Computed values

We ran TM on the neutral point defect Mo_{Pd} in MoPd₄ (I4/m) (30-atom cell, Mo-rich) (remark: doubtful: it includes the strain energy of another functional's geometry) and found that its ΔE_f is 0.45 eV.
We ran r2SCAN on the point defect Ag_{Cu} in Pd₄Cu (I4/mmm) (1 in 5) and found that its D(E) averaged from about 0.4 eV below to about 0.4 eV above E_F is 1.403 states/eV per atom.
When CaGa₂As₂O₇ (R32) is calculated with r2SCAN+D3(BJ), the direction-averaged optical dielectric constant is 3.200 and the long-wavelength refractive index n_∞ averaged over polarisation directions is 1.789.
We ran r2SCAN on the neutral point defect V_{Hf} (site 2 of 2) in Hf₄MoC₅ (R3̄m) (30-atom cell) and found that its D(E) averaged from about 0.4 eV below to about 0.4 eV above E_F is 0.382 states/eV per atom.
When ScBi3O6 (P21/c) is calculated with HSE06, the calculated minimum vertical band gap is 3.486 eV.
We ran r2SCAN on Pd₅In₆ (C2/m) and found that its length of lattice vector a is 8.013 Å, its lattice parameter b is 13.57 Å and its unit-cell parameter c is 4.570 Å.
When a (110)-oriented Sc₄CoSb surface (C2/c) (12.8 Å film) is calculated with PBEsol, the work function Φ is 3.67 eV.
We ran PET-OMAD-S (machine-learned potential) on Ga₂ScAl₃N₄P₂ (Cm) and found that its volume is 14.3 Å^3/atom.
When Hf₅Si₃ (P6₃/mcm) is calculated with r2SCAN+SOC, the D(E) averaged from about 0.4 eV below to about 0.4 eV above E_F is 0.471 states/eV per atom.
When the neutral point defect Sn_{Te} (site 2 of 3) in Sn₄GeTe₅ (C2/m) (30-atom cell, from the pure elements) is calculated with rev-vdW-DF2 (remark: doubtful: it includes the strain energy of another functional's geometry), the ΔE_f is 1.18 eV.
When the point defect Mg_{Sc} (11-fold site) in Sc₄Ir₂Au (R3̄m) (1 in 16) is calculated with r2SCAN, the D(E) averaged from about 0.4 eV below to about 0.4 eV above E_F is 0.532 states/eV per atom.
We ran HISS on a (010)-oriented In₂S₃ surface (Fddd) (5.4 Å film) and found that its EA is 3.69 eV.
We ran PET-OMAD-S (machine-learned potential) on Ta₃Pt₄ (I4/mmm) and found that its volume is 16.2 Å^3/atom.
When a neutral Nb vacancy (site 3 of 3) in Hf3TaNb3C7 (Cm) (42-atom cell, from the pure elements) is calculated with LDA (remark: doubtful: it includes the strain energy of another functional's geometry), the ΔE_f is 8.03 eV.
When a (111)-oriented Ba₆Sr₂Pd surface (Fm3̄m) (14.4 Å film) is calculated with optB88-vdW, the work function Φ is 2.46 eV.
We ran optB88-vdW on TaMoC2 (P2) and found that its D(E) averaged from about 0.4 eV below to about 0.4 eV above E_F is 0.596 states/eV per atom.